Simulation summary

- CsBa2Nb3O10 [P4/mmm]: r2SCAN meta-GGA E_f -3.05 eV atom⁻¹